First-principles data

At the r²SCAN+rVV10 level, Br_S (site 2 of 3) in Y₃CuSiS₇ (P6₃, no. 173) (on 1 of 14 sublattice sites) shows a calculated width of the largest electronic gap close to EF of 2.092 eV and a calculated E_LUMO − E_HOMO of 0.000 eV. According to HISS, Ba₂F₂BrI (P4mm, no. 99) has a calculated width of the largest electronic gap close to EF of 5.833 eV and a calculated E_LUMO − E_HOMO of 5.833 eV.